Simulation summary

Q: What does DFT-PBEsol give for the Hf_La defect (8-fold site) in La4CuO7 (space group C2/m, no. 12) (1 of 12 replaced) (remark: doubtful: two programs disagree under PBEsol)?
A: The energy of substitution is 0.12 eV.

Q: What does DFT-HSE06 give for the Se_Sb defect in In2Ga2P3Sb (space group Pm, no. 6) (1 of 4 replaced) (remark: doubtful: it includes the strain energy of another functional's geometry)?
A: The energy of substitution is -0.93 eV.